Calculations on a W-on-Hf substitution (WHf) in HZO (HfZrO4) in Pc, no. 7 (total spin moment of 1 μB in the +1 charge state and 2 μB in the 0 charge state) with DD-r²SCAN (remark: such values missed their lab check) yield a photoluminescence linewidth at 0 K for recombination of a conduction-band electron with the defect in charge state +1 of 0.56 eV. With PBEsol + defect scattering theory, we obtain for H in an interstitial position (H_{i}) in vanadium disilicide (VSi2) in P6_222, no. 180 (remark: not checked against measurements; only the initial slope, as a whole at.% may add far less) a direction-averaged residual resistivity per atomic percent in the dilute limit of 4.67 μΩ cm per at.%. Calculations on a surface Ge atom (bonded to 2 Ge, and to 2 O of the adsorbate; 0.7 Å below the adsorbate-free surface's top heavy atom; one of 2 alike) beside reacted O2 (split into 2 × O (on Ge)) on Ge(100)-p(2×2) (clean, buckled dimers) (adsorption density 0.78 nm⁻²) with r²SCAN on r²SCAN+rVV10 geometries (remark: other products may be lower) yield a ground-state q_Bader(Ge) of 0.96 e, a Bader charge on Ge in the core-hole state, including the charge of the hole of 0.94 e and a spread of the Ge 3d5/2 initial-state shifts across like atoms (highest minus lowest) of 0.10 eV. Calculations on one CO2 molecule in low-density SiO2 glass with transition-state theory on r²SCAN on r²SCAN+rVV10 geometries (remark: not checked against measurements; the glass is a bond-switching model; may hold only below about 10^4 Pa; uncertain by an order of magnitude or more; a real film may be far more permeable; in some cells what the saddle joins is unconfirmed, or a lower path may be missing, or the top is approximate, as no saddle converged, or one of the path's saddles is unconfirmed, so the barrier may be too low) yield a 5-cell median of log₁₀ permeability at 25 °C in the dilute limit, with permeability in mol·m/(m²·s·Pa) of -15.6. Calculations on single Re atom on suspended monolayer h-BN with a six-atom nanopore (one ring missing) with r²SCAN+rVV10 (remark: this method missed its lab check) yield an energy relative to bulk Re at its deepest site of 1.47 eV and a ΔE at the most stable site, relative to an adatom on the defect-free sheet of -6.26 eV. Calculations on the gas-phase dissociative ionization e⁻ + SiF(OEt) → Si(OEt)⁺ + F + 2 e⁻ with B2GP-PLYP-D3(BJ)//ωB97X-D3(BJ) (remark: not checked against measurements) yield a reaction threshold energy from thermochemistry at 0 K of 12.48 eV. With HISS, we obtain for a Si dangling bond (backed by three Si, a centre of the Pb family) with N in place of the Si near the interface of Si(001)/Si4O5N2 interface (z = 0.9 Å into Si, with z = 0 at interface 1) (remark: one site in one model; shallow levels aren't counted) a most stable charge state over the full Si bandgap of 0.00 e. Calculations on a S-on-O substitution (SO) in monoclinic zirconia in P2_1/c, no. 14 (3-fold Zr-coordinated O site, mean distance 2.09 Å, total magnetic moment 1 μB for q = +3 and 0 μB for q = +2, metastable configuration for q = +2) with r²SCAN + one-dimensional multiphonon theory with HSE06 coupling (remark: it has rearranged away from the named sites; one charge is never the lowest (negative U); the host also self-traps holes; the repulsion is overstated; such values missed their lab check badly, and real capture can be far faster) yield a direct multiphonon hole capture cross-section at 300 K, charge state +2 of 2.7e-20 cm². Calculations on the (311) surface plane of magnesium aluminate (MgAl2O4) in Fd-3m, no. 227 (spinel structure, 14.6 Å slab, relaxed in the 1×1 cell, a cut that shares one atomic plane's atoms between the two sides, with O outermost on both sides, on one of the slab's two faces, for the O atom 1.17 Å below the outermost atom) with DFT (r2SCAN) (remark: may depend on the slab's thickness) yield a vertical shift from the bulk lattice site (positive towards the vacuum) of -0.08 Å, a lateral atomic relaxation from the bulk-truncated position of 0.05 Å, a Bader charge of -1.64 e and a d_min(O-Al) of 1.811 Å. With ωB97M-V//ωB97X-D3(BJ), we obtain for the gas-phase dissociation ZnMe(nPr) → ZnMe + nPr (remark: not checked against measurements) a BDE(0 K) of 2.92 eV. With r²SCAN with half a core hole, we obtain for an O atom (neighbours In at 2.09 Å (which has 5 O), In at 2.12 Å (5 O), In at 2.12 Å (5 O); 2.35 Å from the defect) at an O vacancy (charge 0; the missing O was bonded to 3 In and 1 Ga; nearest metals In at 1.7 Å, Ga at 1.7 Å, In at 2.6 Å, In at 2.8 Å and In at 3.5 Å) in amorphous In-Ga-Zn oxide (In:Ga:Zn = 3:1:1) (remark: such values missed their lab check; a learned potential made the glass) a change in oxygen K-edge X-ray absorption onset energy from that of the same atom without the defect of -0.29 eV and a defect-induced shift of the same atom's O K-edge absorption centroid of -0.54 eV. Calculations on tricarbonyl(trimethylenemethane)ruthenium adsorbed on a full inhibitor layer of ethanol (bound by EtOH + OH* → C2H5O* + H2O; 5.4 per nm²) on a-Al2O3 with an OH site density of 7.2 sites/nm² (at a gas pressure of 10 Pa, in a 1.11 nm² simulation cell) with transition-state theory on HSE06-D3(BJ)//r²SCAN+rVV10 (remark: not checked against measurements; one patch of a glass that a learned potential made; the slab has a lower form; with estimated vibrations) yield a log10 of the equilibrium fractional coverage by the intact molecule at 250 °C, ignoring reactions of -9.2.